crystal & space group & system & method & remark & result \\
\hline
4H-silicon carbide & P6_3mc & (Al_Si + V_Si) complex, on the hexagonal site of Si and the quasi-cubic site of Si, net spin 3 μB at charge -2 and 2 μB at charge -3 & DFT (r2SCAN) & the spin is unsure; the pair isn't bound at some charges; such values missed their lab check & spectral width of the emission at T = 0 K (h⁺ capture, initial q = -3) 0.37 eV \\
w-aluminum nitride & - & (Ti_Al + H_i) complex, net spin 1 μB at charge +1 and 0 μB at charge 0, in a metastable form at charge +1 & DD-r2SCAN & one charge is never the lowest (negative U); such values missed their lab check & 0 K emission peak width (FWHM) for capture of a CBM electron by the +1 charge state 0.79 eV \\
monoclinic HfO2 & P21/c & Lu on Hf's site next to a vacancy of O, on the O site with 3 Hf neighbours at a mean 2.08 Å, net spin 0 μB at charge -1 and 1 μB at charge -2 & DFT (r2SCAN) & the pair isn't bound at some charges; one charge would lose its carrier to a band; the host also self-traps holes; such values missed their lab check & spectral width of the emission at T = 0 K (h⁺ capture, initial q = -2) 0.47 eV \\